Computed values

Formula & Space group & Functional & Volume [Å³/atom] \\
\hline
orthorhombic W2Ta2CN3 & Fmm2, no. 42 & PBEsol & 10 \\
trigonal Cu2AgNi & P-3m1, no. 164 & PBE & 13 \\
cubic IrCo3 & Pm-3m, no. 221 & PBEsol & 11 \\
trigonal GaInP2 & P3m1, no. 156 & r2SCAN & 23 \\
orthorhombic Zr3HfCN3 & Amm2, no. 38 & optB88-vdW & 12 \\
trigonal SnRbCsF6 & P3m1, no. 156 & PBEsol & 18 \\
orthorhombic Na2K3Cl5 & Immm, no. 71 & PBEsol & 27 \\
Ga3AlP3As & Cm & PET-OMat-S (machine-learned potential) & 22 \\
orthorhombic NbTiGe2Si2 & F222, no. 22 & PBEsol & 15 \\
monoclinic NbBi2Y4SbO14 & C2/m, no. 12 & PW91 & 14 \\
hexagonal InTaS2 & P-6m2, no. 187 & PBEsol & 20 \\
orthorhombic SnTiZr2N4Cl4 & Fmm2, no. 42 & PET-MAD-S 1.6+D3(BJ) (machine-learned potential) & 19 \\